Simulation summary

When a slab model of the monoclinic ZrO₂ (-101) surface (P21/c, free-standing, 8 cation layers) (surface loading of 1 HCl for every 35 Å² of each face) is calculated with r2SCAN+rVV10 (remark: not checked against measurements), the surface stress σ_s parallel to the 5.23 Å side of the cell (+ tensile, − compressive) is 0.66 N/m, the surface stress in the in-plane direction orthogonal to the 5.23 Å edge of the surface cell (positive values tensile) is 2.36 N/m and the surface shear stress magnitude along the 5.23 Å cell vector is 0.01 N/m.